First-principles data

open-framework Si (Si24), -0.8% uniaxial deformation along [001] by LDA -> direction-averaged hole mass mh (harmonic mean) 0.297 m0 [experiment: unstrained Si (phase not stated): hole mass 0.16 m_e (smallest effective mass)]